Relaxed structures from a DFT study of the aqueous cleavage of the W-O bond of WO2(OH)-OWO2OH (a cluster model of WO3) by HF2⁻; 6 further explicit waters

They can include metastable forms and fragments. Learned potentials proposed many of the starting structures.

An intermediate (2 F, 15 H, 13 O and 2 W atoms, charge -1, singlet), relaxed in B3LYP-D4 in a continuum of water:
32
pbc="F F F"
O -3.112 0.38 0.277
W -1.746 0.018 -0.787
O -1.939 0.9 -2.309
O -1.699 -1.738 -1.122
O -0.16 0.494 0.03
W 1.181 1.671 0.901
O 0.115 2.36 2.105
O 1.138 2.864 -0.386
O 2.831 2.209 1.779
F 2.522 0.49 -0.226
F 1.382 -0.078 2.088
O 0.498 -2.199 -2.701
O -2.161 0.883 2.82
O 0.498 2.031 -2.95
O 1.905 -0.049 -2.595
O -0.681 -1.185 2.939
O -1.474 -3.005 1.302
H -1.545 -2.626 0.389
H 3.651 2.01 1.301
H 0.721 2.461 -2.09
H 0.996 -2.95 -2.343
H -0.305 -2.114 -2.125
H -0.994 -1.903 2.274
H -2.609 0.767 1.948
H -0.424 1.704 -2.819
H 0.193 -0.789 2.588
H 1.331 -0.901 -2.624
H 1.309 0.775 -2.824
H -1.44 1.527 2.637
H 2.189 0.107 -1.632
H -0.823 -3.722 1.237
H -1.35 -0.391 2.92

An intermediate (2 F, 15 H, 13 O and 2 W atoms, charge -1, singlet), relaxed in B3LYP-D4 in a continuum of water:
32
pbc="F F F"
O -3.429 -0.145 -0.195
W -1.946 0.43 -0.972
O -2.343 1.725 -2.104
O -1.192 -0.904 -1.875
O -0.75 1.051 0.319
W 1.048 1.657 0.831
O 1.81 0.385 -0.336
O 1.147 3.03 -0.207
O 2.664 2.007 1.8
F 0.055 2.576 2.251
F 0.929 0.071 2.193
O -3.097 -1.292 2.24
O -0.178 -2.862 -0.214
O 0.107 2.879 -2.904
O 1.185 0.328 -2.842
O -0.623 -1.932 2.076
O 2.484 -2.268 -0.124
H 2.321 -1.295 -0.104
H 2.883 1.436 2.555
H 0.473 3.113 -2.03
H -3.289 -0.849 1.374
H -3.267 -0.62 2.919
H -0.477 -2.333 1.112
H 0.806 -2.739 -0.251
H -0.802 2.568 -2.699
H -0.038 -1.112 2.143
H 0.842 1.246 -2.985
H 0.373 -0.204 -2.697
H -1.607 -1.647 2.168
H 1.631 0.395 -1.341
H 2.824 -2.485 0.757
H -0.544 -2.209 -0.858

An intermediate (2 F, 15 H, 13 O and 2 W atoms, charge -1, singlet), relaxed in B3LYP-D4 in a continuum of water:
32
pbc="F F F"
O -2.415 1.096 -0.811
W -1.126 0.046 -1.335
O -1.426 0.319 -3.242
O -1.789 -1.563 -1.156
O -0.013 0.076 0.221
W 0.734 0.318 1.955
O -0.663 1.075 2.698
O 1.784 1.671 1.612
O -0.355 -1.678 2.432
F 2.071 -1.128 1.401
F 1.526 -0.126 3.687
O 0.261 1.821 -1.786
O -2.024 3.007 1.21
O 1.852 -2.732 -0.649
O 0.748 -0.94 -2.265
O -0.594 -3.437 0.459
O 0.441 3.623 0.122
H -0.458 3.529 0.523
H -0.44 -2.362 1.7
H 2.668 -3.193 -0.896
H 0.027 2.272 -2.612
H 0.34 2.535 -1.076
H -1.122 -2.873 -0.15
H -2.286 2.417 0.471
H 2.067 -2.17 0.135
H 0.302 -3.414 0.056
H -0.883 -0.211 -3.846
H 1.2 -1.629 -1.696
H -1.255 -1.533 2.766
H 1.434 -0.295 -2.501
H 1.015 3.097 0.719
H -1.62 2.384 1.854

An intermediate (2 F, 15 H, 13 O and 2 W atoms, charge -1, singlet), relaxed in B3LYP-D4 in a continuum of water:
32
pbc="F F F"
O 0.07 -0.26 -2.311
W 1.51 0.266 -1.411
O 2.046 1.788 -2.082
O 2.782 -0.939 -1.614
O 1.092 0.498 0.453
W 0.984 -0.973 2.365
O -0.641 -0.288 2.518
O 1.122 -1.961 3.783
O 0.466 -2.268 1.036
F 1.862 0.617 3.075
F 2.819 -1.29 1.661
O 0.191 2.914 1.041
O -1.731 1.725 -2.875
O -2.526 0.071 0.828
O -1.592 -1.755 -0.677
O -2.212 2.332 -0.265
O 2.222 -3.442 -0.614
H 2.466 -2.602 -1.071
H 1.146 -2.75 0.488
H -1.086 -1.271 -1.37
H 0.778 3.623 0.733
H 0.065 3.078 1.99
H -2.515 1.331 -3.287
H -1.1 0.975 -2.75
H -2.224 -0.657 0.153
H -1.363 2.647 0.117
H -0.881 -2.037 -0.046
H -2.036 2.163 -1.228
H -2.413 1 0.367
H 0.769 1.413 0.713
H -1.815 0.013 1.558
H 1.744 -3.961 -1.277

An intermediate (2 F, 15 H, 13 O and 2 W atoms, charge -1, singlet), relaxed in B3LYP-D4 in a continuum of water:
32
pbc="F F F"
O 1.011 -1.1 3.32
W -0.068 -0.673 1.78
O -1 0.679 2.362
O -1.159 -2.016 1.863
O -0.312 -0.178 -0.16
W -0.716 -1.182 -2.197
O -0.42 -2.819 -1.175
O -1.324 -1.825 -3.69
O 0.991 -0.946 -2.527
F -2.531 -1.18 -1.278
F -1.211 0.683 -2.547
O 1.358 -2.148 0.741
O 2.933 -0.468 -0.691
O 0.742 3.124 0.813
O -1.536 2.722 -0.659
O -3.262 0.854 0.493
O 1.712 0.729 1.431
H 2.269 0.435 0.67
H 1.698 -0.459 3.565
H -0.077 3.004 0.267
H 0.812 -2.567 0.027
H 2.098 -1.698 0.264
H 3.838 -0.538 -1.029
H 2.323 -0.564 -1.465
H -3.021 0.113 -0.103
H -1.386 2.27 -1.509
H -2.22 2.159 -0.223
H -0.388 0.784 -0.265
H -2.665 0.748 1.257
H -1.207 -3.232 -0.785
H 1.342 3.648 0.261
H 1.378 1.643 1.187

An intermediate (2 F, 15 H, 13 O and 2 W atoms, charge -1, singlet), relaxed in B3LYP-D4 in a continuum of water:
32
pbc="F F F"
O 1.063 -1.555 1.377
W 1.156 0.218 1.315
O 2.866 0.715 1.108
O 0.482 0.888 2.794
O 0.161 0.852 -0.094
W -0.848 1.297 -1.729
O 0.734 -0.189 -2.527
O -1.718 0.938 -3.422
O 0.19 2.546 -2.344
F -1.755 -0.583 -1.294
F 4.413 2.307 2.118
O -2.24 1.55 1.903
O -2.095 2.175 -0.869
O -1.314 -2.533 2.228
O 0.199 -2.519 -1.168
O 3.175 0.702 -1.751
O -2.749 -0.799 1.043
H 0.651 -1.086 -2.115
H -2.399 0.247 -3.407
H 1.646 0.124 -2.276
H -1.336 1.488 2.276
H -2.565 0.132 1.457
H 3.182 0.71 -0.77
H -2.13 1.958 1.016
H -1.374 -2.469 3.195
H -0.396 -2.237 1.997
H 0.577 -2.295 -0.291
H -0.684 -2.104 -1.144
H -2.185 -1.501 1.558
H 3.904 0.115 -2.003
H 3.773 1.66 1.712
H -2.384 -0.753 0.104

An intermediate (2 F, 15 H, 13 O and 2 W atoms, charge -1, singlet), relaxed in B3LYP-D4 in a continuum of water:
32
pbc="F F F"
O -1.596 0.417 -2.157
W -0.148 -0.293 -1.48
O 1.061 -0.012 -2.919
O -0.475 -2.018 -1.612
O -0.622 -0.188 0.406
W -0.546 -0.895 2.137
O 1.174 -1.147 2.271
O -0.821 0.559 3.064
O -2.773 -1.135 1.761
F 3.525 0.007 -2.187
F -1.09 -2.184 3.479
O 0.598 1.754 -0.899
O -0.051 2.8 1.51
O 3.131 2.424 -1.409
O 1.857 -0.895 -0.506
O -0.697 -2.894 0.941
O -3.781 -0.298 -0.535
H -4.354 0.474 -0.412
H -3.154 -2.012 1.925
H 3.208 3.03 -2.161
H 0.377 2.103 0.005
H 1.537 2.031 -1.102
H -0.607 -2.741 -0.035
H 0.707 3.229 1.937
H 3.394 1.524 -1.76
H -0.013 -3.542 1.175
H 2.055 0 -2.769
H 2.666 -0.55 -0.987
H -0.311 2.079 2.122
H 1.959 -0.815 0.46
H -3.07 0.002 -1.144
H -3.143 -0.815 0.882

The products' complex (2 F, 15 H, 13 O and 2 W atoms, charge -1, singlet), relaxed in B3LYP-D4 in a continuum of water:
32
pbc="F F F"
O 2.957 2.121 -1.286
W 1.424 1.425 -1.724
O 1.698 -0.285 -0.799
O 1.625 0.888 -3.369
O 0.441 3.066 -2.112
W -1.489 -1.401 1.244
O -2.271 -0.108 0.356
O -2.551 -2.759 1.026
O -0.158 -1.963 -0.001
F -2.143 -0.959 3.026
F 0.035 -0.143 1.941
O -2.07 2.675 0.413
O -0.217 -2.81 2.639
O -0.712 0.542 -1.953
O 2.716 -0.468 1.725
O -0.85 -2.063 -2.694
O 0.502 1.906 0.3
H 0.409 1.139 0.914
H 0.548 -1.306 -0.293
H 3.173 0.308 2.085
H -2.423 3.029 -0.418
H -2.329 1.727 0.415
H -0.368 -2.695 3.593
H 0.744 -2.727 2.517
H -0.725 -0.367 -2.353
H -0.091 -2.395 -3.198
H 2.221 -0.266 0.041
H 1.781 -0.367 2.006
H -0.643 -2.273 -1.756
H 0.412 3.76 -1.437
H -1.239 0.451 -1.132
H -0.406 2.316 0.283

The reactants' complex (2 F, 15 H, 13 O and 2 W atoms, charge -1, singlet), relaxed in B3LYP-D4 in a continuum of water:
32
pbc="F F F"
O 0.639 0.949 3.03
W 1.109 1.315 1.199
O 2.762 0.714 1.178
O 1.313 3.035 1.331
O 0.779 1.145 -0.679
W -0.286 1.026 -2.266
O -0.928 -0.963 -1.252
O -1.036 0.033 -3.761
O 0.42 2.289 -3.232
F -2.945 -0.224 1.957
F -3.386 -1.049 -0.157
O -1.163 1.517 1.116
O -1.731 1.761 -1.591
O 0.51 -1.027 1.017
O 1.435 -0.423 -2.7
O 3.658 -0.131 -1.288
O -0.944 -1.337 3.202
H -1.866 -0.971 -0.95
H -1.408 -0.842 -3.57
H -0.399 -1.094 -0.425
H -1.506 1.666 0.204
H 0.106 0.164 3.281
H 3.388 0.152 -0.381
H -1.783 0.86 1.526
H 0.001 -1.347 1.812
H 1.311 -1.572 0.962
H 1.665 -0.543 -3.634
H 2.291 -0.31 -2.186
H -1.112 -2.106 3.766
H 4.124 -0.971 -1.162
H -3.203 -0.682 0.815
H -1.815 -1.034 2.839

The reactants' complex (2 F, 15 H, 13 O and 2 W atoms, charge -1, singlet), relaxed in B3LYP-D4 in a continuum of water:
32
pbc="F F F"
O -0.124 1.66 3.43
W 0.411 1.628 1.559
O 2.125 1.339 1.791
O 0.3 3.33 1.216
O 0.252 0.983 -0.236
W -0.614 0.982 -1.94
O 1.499 0.205 -2.442
O -0.923 0.199 -3.697
O -0.183 2.566 -2.515
F -2.509 -0.981 2.137
F -2.903 -1.92 0.068
O -1.898 1.468 1.391
O -2.253 1.186 -1.352
O 0.12 -0.637 2.016
O -0.792 -1.279 -1.449
O 3.118 -0.19 -0.313
O 1.273 -2.144 0.067
H 1.552 -0.59 -2.995
H -1.133 -0.749 -3.699
H 2.127 0.074 -1.682
H -2.172 1.464 0.444
H -0.978 2.064 3.65
H 2.899 0.392 0.451
H -2.242 0.608 1.747
H -0.828 -0.895 2.12
H 0.505 -1.244 1.336
H -0.023 -1.648 -0.945
H -1.591 -1.499 -0.913
H 2.084 -1.603 -0.087
H 4.084 -0.212 -0.379
H -2.741 -1.496 1.029
H 1.559 -3.061 0.194
